Calculated properties

Rb2Na2TeS in P4mm; HSE06; calculated E_g^dir: 2.88 eV; calculated energy gap including spin-orbit interaction: 2.61 eV; calculated smallest direct gap including spin–orbit coupling (SOC): 2.63 eV